Within vdW-DF-cx, vanadium-site Ti (Ti_V) in a sheet of Br6CdV2 (1/10 substitution) (remark: doubtful: it includes the strain energy of another functional's geometry) is found to have a substitution energy of -0.5 eV.
tetragonal Co4Ge6Zr (I-42m) was studied in PBEsol, where its second-order elastic constant C33 equals 275.0 GPa, its second-order elastic constant C44 equals 72.65 GPa, its Poisson's ratio (Hill) equals 0.326, its polycrystalline longitudinal sound velocity equals 5.469 km s⁻¹, its speed of sound (shear waves, polycrystal) equals 2.776 km s⁻¹ and its θD from elastic constants equals 379.9 K.
Within B3LYP, K2CdGeSeS3 (Cm) (remark: doubtful: it includes the strain energy of another functional's geometry) is found to have an alloy formation enthalpy from the I-42m parent compounds K2CdGeSe4 and K2CdGeS4 of 3.247 meV atom⁻¹.
Within SevenNet-l3i5 (machine-learned potential), monoclinic AsCo2Cu2Lu2P3 (C2) is found to have a G_VRH of 38.68 GPa, a Hill-averaged Young's modulus of 105.5 GPa, a highest Γ-point phonon frequency of the simulation cell of 386.2 cm⁻¹, an alloy formation enthalpy from the I-4m2 parent compounds LuCuCoP2 and LuCuCoAs2 of 0.696 meV atom⁻¹, a Poisson's ratio (Hill) of 0.364 and a polycrystalline longitudinal sound velocity of 4.556 km s⁻¹.
Within HSE06, a (110)-oriented tetragonal Al5CuMn4 surface (P4/mmm) (slab thickness = 7.8 Å) is found to have an average DOS within approximately ±0.2 eV of the Fermi level of 0.335 states/eV per atom, a spin polarization near the Fermi level of -29.18 % and a largest local magnetic moment (spin contribution) of 3.846 μB.
a (100)-oriented tetragonal BaGe3Pd surface (I4mm) (slab thickness = 4.5 Å) was studied in HSE06, where its calculated band gap equals 0.0 eV.
Within HISS, calcium metagermanate wollastonite is found to have a calculated largest energy gap near the Fermi level of 6.542 eV and a calculated ε(lowest unoccupied) − ε(highest occupied) of 6.542 eV.
Within r²SCAN, a (001)-oriented monoclinic AlInSe2 surface (C2/c) (slab thickness = 17.2 Å) is found to have an electron affinity of 3.9 eV.
hexagonal PdPt2Zn3Zr3 (P-62m) was studied in SOGGA, where its average DOS within approximately ±0.2 eV of the Fermi level equals 0.647 states/eV per atom.
a (101)-oriented scheelite-type strontium tungsten oxide surface (slab thickness = 14.8 Å) was studied in HSE06, where its calculated band gap equals 6.1 eV.
Within r2SCAN+D3(BJ), the (100) surface of Sr2CuGe2O7 (P-421m) (8.3 Å film) is found to have an ionization energy of 4.4 eV.
Within HISS, a (110)-oriented cubic F6KRb2Rh surface (Fm-3m) (slab thickness = 12.6 Å) is found to have a calculated direct gap Eg,dir of 5.640 eV.
Within LDA, a two-dimensional structure of orthorhombic diindium trisulfide (Pbam) (2-layer slab) is found to have an electron affinity of 4.9 eV.
C substituting for N in Zr3AlN2 (P63/mmc) (1 in 12) was studied in OFR2, where its average DOS within approximately ±0.4 eV of the Fermi level equals 0.444 states/eV per atom.
Within r²SCAN, the neutral La self-interstitial (La_i) in triclinic Al11FeLa (P-1) (26-atom cell, μi = μi(pure element)) is found to have a defect formation energy of 4.7 eV.
Within r²SCAN, neutral Ge on the Te site (Ge_Te) (site 2 of 2) in rhombohedral GaGe3Te4Y8 (R-3m) (32-site supercell) is found to have an average DOS within approximately ±0.4 eV of the Fermi level of 0.480 states/eV per atom.
Within HISS, monoclinic Al4Pt7Sn (Cm) (middle one of the dopant pairs) (remark: doubtful: it includes the strain energy of another functional's geometry) is found to have an E_int of the pair (< 0 for attraction) of 0.479 eV.
Within WC, orthorhombic Ag14GaGe (Amm2) is found to have an average DOS within approximately ±0.4 eV of the Fermi level of 0.284 states/eV per atom.
The (110) surface of Hf3ZrRh2 (P4/mmm) (9.2 Å film) was studied in PBEsol, where its work function equals 3.9 eV.
tetragonal C2Nb3 (P4/mbm) was studied in LDA, where its average DOS within approximately ±0.4 eV of the Fermi level equals 0.440 states/eV per atom.
tetragonal Ca3ClI2P (P4/mmm) was studied in PBEsol, where its effective mass of electrons equals 0.34 m_0.
Within r²SCAN, neutral H at an interstitial site (H_i) in monoclinic Ni2Pt2W (C2/m) (30-atom cell, μi = μi(pure element)) is found to have a defect formation energy of 0.3 eV.
O-site F (F_O) in trigonal NOZr6 (P-31c) (1/4 substitution) was studied in HSE06, where its average DOS within approximately ±0.4 eV of the Fermi level equals 0.440 states/eV per atom.
Within PBEsol, monoclinic BiBrCaS2 (C2/m) is found to have an average volume per atom of 26 Å3/atom.
Rh substituting for Pt (next to 3 Pt and 3 Te) in mitrofanovite Pt3Te4 (R-3m) (16.7% Rh) was studied in r²SCAN, where its average DOS within approximately ±0.4 eV of the Fermi level equals 0.364 states/eV per atom.
Within PBEsol, orthorhombic S3ScU (Cmcm) is found to have an average DOS within approximately ±0.4 eV of the Fermi level of 1.307 states/eV per atom, a spin polarization near the Fermi level of 81.81 % and a largest local magnetic moment (spin contribution) of 2.027 μB.
a (001)-oriented monoclinic Br4Cl2HfIn2 surface (C2/m) (slab thickness = 11.9 Å) was studied in r²SCAN, where its E_surf equals 0.1 J m⁻².
Within HSE06, Pt-site Au (Au_Pt) (9-fold site) in tetragonal BLaPt3 (P4mm) (16.7% Au doping) is found to have an average DOS within approximately ±0.4 eV of the Fermi level of 0.334 states/eV per atom.
Hf-site Zr (Zr_Hf) (site 1 of 2) in rhombohedral CHf2Se (R3m) (1/14 substitution) was studied in r²SCAN, where its substitution energy equals -0.2 eV.
Within r²SCAN, Y6RhZn5 (C2/m) is found to have a lattice constant a of 5.000 Å, a unit-cell parameter b of 14.99 Å and a unit-cell parameter c of 7.069 Å.
Within PET-OMat-S (machine-learned potential), monoclinic CdSe8W2Zn (P2) is found to have a formation energy of -0.2 eV atom⁻¹.
Within PBEsol+DMFT, a two-dimensional structure of tetragonal S2V3 (I4/mmm) (thickness 1 layer) is found to have a calculated band gap of 0.0 eV.